Computed values

formula, space group, case, functional, site-averaged isomer shift δ_IS (rel. to Ir metal) [mm/s]
tetragonal Zr2MnIr4Si3, "P-4m2, tetragonal", Mössbauer signal from 193Ir nuclei, DFT (r2SCAN), 0.79
tetragonal Yb5Ir3, "P4/ncc, tetragonal", Mössbauer signal from 193Ir nuclei, DFT (r2SCAN), 2.36